{"formula": "4H-SiC", "sg": "P63mc", "case": "Os on Si's site, 4H polytype, charge -1, spin 1/2, on the hexagonal site of Si, about Cs symmetry, nucleus: C with 4 Si at 1.88 to 1.90 Å, 4.77 Å from the atom with the most spin", "xc": "HSE06", "¹³C hyperfine tensor eigenvalue with the smallest absolute value [MHz]": 14.3, "principal ¹³C hyperfine coupling constant of intermediate magnitude [MHz]": 14.4, "largest-magnitude principal value of the ¹³C hyperfine tensor [MHz]": 16.5, "part of the ¹³C hyperfine constant a_iso due to core-electron spin polarization [MHz]": -0.34}
{"formula": "C", "sg": "Fd-3m", "case": "Na on C's site, charge -2, spin 1/2, about C3v symmetry, nucleus: C with 4 C at 1.47 to 1.56 Å and 1 Na at 2.46 Å, 1.47 Å from the atom with the most spin, mean of 3 alike", "xc": "HSE06", "¹³C hyperfine tensor eigenvalue with the smallest absolute value [MHz]": -22.9, "principal ¹³C hyperfine coupling constant of intermediate magnitude [MHz]": -23.3, "largest-magnitude principal value of the ¹³C hyperfine tensor [MHz]": -26.2, "part of the ¹³C hyperfine constant a_iso due to core-electron spin polarization [MHz]": 2.80}